compound & symmetry & system & functional & remark & result \\
\hline
isolated HfO2(111) slab of 5 cation planes built from the cubic P-43m phase & - & 4 H2O adsorbed on each surface per 44 Å² cell & r²SCAN on r²SCAN+rVV10 geometries & not checked against measurements; the film left that phase as it relaxed, and what it became depends on the search & excess energy per surface area (mean of both faces, relative to the crystal and free H2O at 0 K) -0.502 J/m²; energy relative to the bulk monoclinic (P21/c) phase and free H2O at 0 K 37.3 meV per cation \\
gas-phase dissociative electron attachment e⁻ + ZnCl(iPr-amd) → ZnCl + iPr-amd⁻ & - & iPr-amd: N,N'-diisopropylacetamidinato & B2GP-PLYP-D3(BJ)//ωB97X-D3(BJ) & not checked against measurements & thermochemical threshold energy at 0 K 1.96 eV \\
(111) surface of iridium with 25% of its fcc hollows occupied by oxygen in a 2×2 superstructure & - & surface Ir atom (bonded to 9 Ir, and to Cl of the adsorbate; 1.2 Å below the adsorbate-free surface's top heavy atom; one of 3 alike) beside reacted Si2Cl6 (split into Cl2Si (on Ir and O), Cl3OSi (with O from the slab, on Ir) and Cl (on Ir)), at a coverage of 0.98/nm² & r²SCAN+rVV10 & other products may be lower & shortest bond length Ir-Ir 2.69 Å; longest bond length Ir-Ir 2.76 Å; bond length Ir-Cl (to the adsorbate) 2.45 Å \\
Si3N4 on polar Al0.25Ga0.75N surfaces & - & N atom (bonded to 1 Si at 1.88 Å, 1 Al at 1.89 Å and 2 Ga at 1.98 to 2.04 Å; 5.2 Å from the defect's centre; 0.7 Å into the Al0.25Ga0.75N from the interface at the N face (000-1) of Al0.25Ga0.75N) at an N vacancy (charge -1; 1.8 Å into the amorphous Si3N4 from the interface at the N face (000-1) of Al0.25Ga0.75N) in a stack & PBEsol ΔSCF on HSE06 geometries & atoms' shifts narrowly missed their lab check; one small model of the interface & core-level N 1s binding-energy shift (relative to the mean line inside the Al0.25Ga0.75N without the defect) 0.46 eV; initial-state part of the N 1s shift (relative to the mean line inside the Al0.25Ga0.75N without the defect) 0.42 eV; final-state (screening) part of the N 1s shift (relative to the mean line inside the Al0.25Ga0.75N without the defect) 0.04 eV \\
isolated Al adatom at the B-type step (triangular microfacet) on Cu(111) & - & - & transition-state theory on RPBE with r²SCAN+rVV10's prefactor & the same calculation in r2SCAN+rVV10 missed its lab check on barriers; the adatom is metastable, as it's lower once it enters or rearranges the surface; the prefactor is assumed, and may be tenfold off; only a scale, as the barrier is under 3 kT & rate per path of descending the step by exchange (25 °C) 6e+11 s⁻¹; rate per path of descending the step by exchange (100 °C) 8e+11 s⁻¹; rate per path of descending the step by exchange (250 °C) 1.1e+12 s⁻¹; rate per path of descending the step by exchange (400 °C) 1.4e+12 s⁻¹ \\
wurtzite GaN with 41.7% Y on the cation sublattice & - & fully relaxed, single Ga28Y20N48 SQS, single domain & HSE06 & not checked against measurements & piezoelectric constant e33 2.03 C/m²; piezoelectric constant e31 -0.63 C/m²; piezoelectric constant e15 -0.33 C/m²; piezoelectric constant e31,f of a clamped film -1.90 C/m² \\
BiO2Y2 & I4/mmm, tetragonal & r2SCAN-optimized geometry & r²SCAN with spin–orbit coupling + Boltzmann transport with a constant mean free path & not checked against measurements & transverse orbital magnetoresistance Δρ/ρ (averaged over three axes, with field times mean free path at 100 T nm) 0.39 %; transverse orbital magnetoresistance Δρ/ρ (averaged over three axes, with field times mean free path at 1000 T nm) 21 %; longitudinal orbital magnetoresistance Δρ/ρ (averaged over three axes, with field times mean free path at 100 T nm) 0.075 %; longitudinal orbital magnetoresistance Δρ/ρ (averaged over three axes, with field times mean free path at 1000 T nm) 2.1 % \\
isolated slab with 8 metal-atom layers built from bulk ferroelectric Pca21 Hf0.5Zr0.5O2 in the (101) orientation & - & polar axis c, Hf and Zr in alternate planes, with 1 × (O replaced by N on the positive face and H⁺ added on the negative face) per 37 Å² cell & r²SCAN+rVV10 & not checked against measurements & surface energy (mean of both faces, relative to the crystal and free NH3 and H2O at 0 K) 2.30 J/m²; energy relative to the bulk monoclinic (P21/c) phase and free NH3 and H2O at 0 K 700.0 meV per cation; energy of the crystal that it was cut from relative to the bulk monoclinic (P21/c) phase 38.7 meV per cation; energy change from the bare film (per pair of charges put on the faces, taking up NH3 and giving off H2O, negative if favorable) 0.442 eV \\